tetragonal B2LaN3Ni2Y2 (I4/mmm, #139) was studied in r2SCAN, where its K_0 equals 170 GPa.
The 189Os Mössbauer spectrum of cubic magnesium osmium hydride (Mg2OsH6) (Fm-3m, #225) was studied in r2SCAN, where its osmium isomer shift δ_IS (rel. to Ir-189 source) equals -0.03 mm/s and its nuclear quadrupole coupling constant of osmium equals 0.00 mm/s.